DFT results

## CHf₃Pt₃Sc₂ (P6₃/mcm)
DFT-r2SCAN results
net moment: 0.00 μB per atom

## MnAs2O6 (P-31m)
r2SCAN+U+rVV10 results
net moment: 0.00 μB per atom

## RbNaMn2O4 (Pmn21)
r2SCAN+U+rVV10 results
net moment: 0.00 μB per atom

## Al3MoO6 (Pna21)
r2SCAN+U results
net moment: 0.00 μB per atom

## BaCu2SiP3 (P42/mmc)
DFT-r2SCAN results
net moment: 0.00 μB per atom

## NbVC2 (R-3m)
DFT-r2SCAN results
net moment: 0.00 μB per atom

## AlF₃ (aluminum trifluoride) (I4̄2d)
DFT-r2SCAN results
net moment: 0.00 μB per atom

## AgSTl (Cmcm)
optB86b-vdW results
net moment: 0.00 μB per atom